Calculated properties

crystal & symmetry & system & theory & remark & result \\
\hline
wurtzite Al$_{0.67}$Sc$_{0.33}$N alloyed with Y at 8.33% of the cation sites & - & stress-free, one quasi-random Al28Sc16Y4N48 cell & r2SCAN+rVV10 & this method missed its lab check & high-frequency dielectric constant perpendicular to the c axis 5.21; optical dielectric constant along the c-axis 5.40 \\
amorphous In-Ga-Zn-O (In:Ga:Zn = 2:3:1) & - & O atom (bonded to 2 In and 1 Ga; 3.33 Å from the defect) at an O vacancy holding one H (charge +1; as H on metal; the missing O was bonded to 1 In and 2 Ga; nearest metals Ga at 1.7 Å, In at 2.0 Å, Ga at 2.8 Å, Ga at 2.9 Å and Ga at 3.3 Å) & r2SCAN & not checked against measurements; a learned potential made the glass; without the cell's charged background, about 0.2 eV higher per unit of positive charge; with the core hole its sign may differ & initial-state O 1s core-level binding energy shift relative to the O average in the defect-free film 0.27 eV; O 1s binding energy shift in the initial-state approximation, relative to the same atom without the defect 0.02 eV \\
encounter complex of Al(CH$_3$)$_2$Cl and SiH$_2$ preceding the gas-phase insertion that yields Al(SiH$_2$Cl)(CH$_3$)$_2$ & - & singlet & r2SCAN-D4//ωB97X-D3(BJ) & not checked against measurements & H$_{rel}$ (298 K, separated reactants as zero) -146.6 kJ mol⁻¹ \\
reactant complex (RC) for the ligand-exchange reaction Ta(CH$_3$)$_3$Cl$_2$ + SiH$_2$Cl$_2$ → Ta(CH$_3$)$_2$Cl$_3$ + SiH$_2$ClCH$_3$ in the gas phase & - & singlet & PBE0-D3(BJ)//ωB97X-D3(BJ) & not checked against measurements & H$_{rel}$ (298 K, separated reactants as zero) -11.8 kJ mol⁻¹ \\
gas-phase reaction Sn(iPr)(NMe2)3 + HF → Sn(iPr)F(NMe2)2 + HNMe2 & - & - & ωB97M(2)//PBE0-D3(BJ) & not checked against measurements; the reactants first form a complex; the barrier from the reactants' complex may be much higher & enthalpy of activation at 298 K (one step, relative to separated reactants) -60.5 kJ mol⁻¹ \\
yttrium- and titanium-doped Pca2_1 HfO$_2$ with the two dopants on 12.5% and 6.25% of the cation sites respectively and 3.12% of the O sites vacant for charge compensation & - & stress-free, one quasi-random Hf26Y4Ti2O62 cell & r2SCAN & not checked against measurements; the polar phase is strongly distorted & a-axis lattice constant 5.216 Å; cell parameter b 5.081 Å; cell length c 5.094 Å \\
borophosphosilicate glass (Si$_{28}$B$_6$P$_4$O$_{75}$, B:P:Si = 3:2:14) & - & one H2O molecule, at one cell's bottleneck, in a ring of 7 Si, 1 B, 3 P and 11 O atoms, centred 2.12 Å from the nearest atom of the undisturbed glass, closest contact H to O 1.80 Å & PBE0-D3(BJ) on r2SCAN+rVV10 geometries & not checked against measurements; the glass is a bond-switching model & E$_{TS}$ − E$_{gas}$ for permeation (TS: highest point of the easiest path through the glass, gas: free-gas reference state) -0.06 eV; E$_a$ for diffusion (highest transition state on the easiest route through the glass vs. the most stable site) 0.94 eV \\
ordered Hf$_{0.5}$Zr$_{0.5}$O$_2$ & Pc, monoclinic & F$_{O}$-W$_{Hf}$ pair, an ordered alloy, in its lowest form at each charge & DD-r2SCAN & not checked against measurements & trap level E$_t$ − E$_v$ (+/0) 4.84 eV; shift per unit pressure of the (+1/0) defect level measured from the valence band edge, E$_T$ − E$_V$ 34 meV/GPa; ∂(E$_{CBM}$ − ε(+1/0))/∂P -21 meV/GPa \\
interstitial Mg in amorphous Ta$_4$N$_5$ & - & relaxed from the largest voids, mean over sites & PBEsol on r2SCAN geometries & not checked against measurements; a learned potential made the glass; the glass settled further at some sites & solution energy relative to bulk Mg -0.56 eV \\
reaction 1/2 [RuCl2(CO)3]2(g) + 1/2 Si2H6(g) → Ru(s) + SiCl2(g) + 3 CO(g) + 3/2 H2(g) & - & - & rev-vdW-DF2 & this method missed its lab check, putting depositions too far uphill & ΔE$_{rxn}$ (electronic) 2.91 eV; free energy change of the reaction at 200 °C, 1 bar of each gas -0.43 eV; free energy change of the reaction at 300 °C, 1 bar of each gas -1.06 eV; free energy change of the reaction at 400 °C, 1 bar of each gas -1.69 eV \\
Al-doped, O-deficient Pca2_1 HfO$_2$ with Al on 6.25% of cation sites and O vacancies on 1.56% (charge-compensating) plus 1.56% (uncompensated) of the O sites & - & stress-free, one quasi-random Hf30Al2O62 cell, single domain, axis 1 the long one and 3 along the polarization as counted from fluorite & r2SCAN & not checked against measurements & elastic stiffness C$_{11}$ 327 GPa; elastic stiffness C$_{22}$ 391 GPa; elastic stiffness C$_{33}$ 394 GPa; elastic stiffness C$_{23}$ 129 GPa; elastic stiffness C$_{13}$ 92 GPa; elastic stiffness C$_{12}$ 126 GPa \\
near-interface oxygen vacancy in a-Al$_2$O$_3$/a-In$_3$GaZn$_2$O$_8$ & - & 0.4 Å into the amorphous Al2O3 from interface 2, total charge +1, reaction: H in the O vacancy → the vacancy + H on a nearby anion & HISS & one path at one site in one model; not checked against measurements & forward reaction barrier 1.78 eV \\
V_O in a-Ga-Zn-O (Ga:Zn = 1:1) & - & - & HSE06 & a learned potential made the glass; not checked against measurements; the RPA puts such levels lower in energy & SD of the (+2/0) CTL over sites 0.43 eV; standard deviation among sites of the charge-state transition level (+2/0), after any energetically downhill hop in either charge state 0.35 eV; standard deviation over sites of the +2/0 transition level, both charges at one site 0.35 eV \\
wurtzite ZnO with Be on 41.7% of the cation sites & - & stress-free, one quasi-random Zn28Be20O48 cell & r2SCAN & not checked against measurements & electromechanical coupling factor kt² 2.4 % \\
amorphous gallium-zinc oxide (5:1 Ga:Zn) & - & Ga atom (bonded to 4 O; 3.74 Å from the defect) at interstitial H (charge -1; as H on metal; nearest metals Ga at 1.6 Å, Ga at 2.5 Å, Ga at 2.8 Å, Ga at 3.0 Å and Ga at 3.3 Å) & r2SCAN & not checked against measurements; a learned potential made the glass; usually not the lowest form at this charge; without the cell's charged background, about 0.2 eV higher per unit of positive charge; with the core hole its sign may differ & initial-state Ga 1s core-level binding energy shift relative to the Ga average in the defect-free film -0.07 eV; Ga 1s binding energy shift in the initial-state approximation, relative to the same atom without the defect -0.05 eV \\
amorphous In-Ga-Zn oxide (In:Ga:Zn = 2:1:2) & - & Zn atom (neighbours O at 1.93, 1.96, 2.03 and 2.06 Å; nearest metal Zn at 2.97 Å; 2.26 Å from the defect) at an O vacancy (charge +2; the missing O was bonded to 1 In, 1 Ga and 1 Zn; nearest metals Zn at 2.3 Å, Ga at 2.7 Å, In at 3.0 Å, In at 3.1 Å and Ga at 3.4 Å) & LAK ΔSCF on r2SCAN geometries & not checked against measurements; a learned potential made the glass; without the cell's charged background, about 0.2 eV higher per unit of positive charge & ΔBE(Zn 2p) relative to the Zn mean in the defect-free film 0.14 eV \\